Simulation summary

DFT (PBEsol) run on BaS3Ta [No. 194], (10-10) face, film thickness 5.9 Å finished: mean distance to the nearest neighbour = 2.602 Å, distance between the film's outermost nuclei = 4.020 Å, shortest distance between two atoms = 2.456 Å
DFT (PBE) run on Mg3Zn2O5 [C2/m], (100) surface, 13.1 Å film finished: mean distance to the nearest neighbour = 2.032 Å, distance between the film's outermost nuclei = 11.96 Å, shortest distance between two atoms = 1.908 Å
DFT (PBEsol) run on CoFe [No. 65], (010) face, film thickness 8.0 Å finished: mean distance to the nearest neighbour = 2.378 Å, distance between the film's outermost nuclei = 6.089 Å, shortest distance between two atoms = 2.340 Å
r2SCAN meta-GGA run on C3Hf2Ta [No. 71], (001) face, film thickness 14.5 Å finished: mean distance to the nearest neighbour = 2.220 Å, distance between the film's outermost nuclei = 12.69 Å, shortest distance between two atoms = 2.143 Å
r2SCAN meta-GGA run on Cd2Th [No. 191], (11-20) face, film thickness 15.1 Å finished: mean distance to the nearest neighbour = 3.067 Å, distance between the film's outermost nuclei = 13.02 Å, shortest distance between two atoms = 2.892 Å
DFT (PBE) run on F4KY [No. 166], (11-20) face, film thickness 6.0 Å finished: mean distance to the nearest neighbour = 2.244 Å, distance between the film's outermost nuclei = 5.788 Å, shortest distance between two atoms = 2.102 Å
DFT (PBEsol) run on hcp Al [No. 194], (10-10) face, film thickness 9.8 Å finished: mean distance to the nearest neighbour = 2.806 Å, distance between the film's outermost nuclei = 8.015 Å, shortest distance between two atoms = 2.799 Å
DFT (PBEsol) run on HfO4Zr [No. 14], (010) face, film thickness 9.7 Å finished: mean distance to the nearest neighbour = 1.999 Å, distance between the film's outermost nuclei = 9.212 Å, shortest distance between two atoms = 1.963 Å
DFT (PBE) run on zircon-type GdO4V, (110) face, film thickness 10.3 Å finished: mean distance to the nearest neighbour = 1.823 Å, distance between the film's outermost nuclei = 9.673 Å, shortest distance between two atoms = 1.707 Å
DFT (PBE) run on AlTa [No. 65], (010) face, film thickness 10.5 Å finished: mean distance to the nearest neighbour = 2.788 Å, distance between the film's outermost nuclei = 8.395 Å, shortest distance between two atoms = 2.747 Å
DFT (PBE) run on PbSrTe2 [No. 166], (11-20) face, film thickness 4.7 Å finished: mean distance to the nearest neighbour = 3.072 Å, distance between the film's outermost nuclei = 2.496 Å, shortest distance between two atoms = 3.023 Å
DFT (PBE) run on GePdPtSi [No. 26], (010) face, film thickness 6.2 Å finished: mean distance to the nearest neighbour = 2.406 Å, distance between the film's outermost nuclei = 4.815 Å, shortest distance between two atoms = 2.340 Å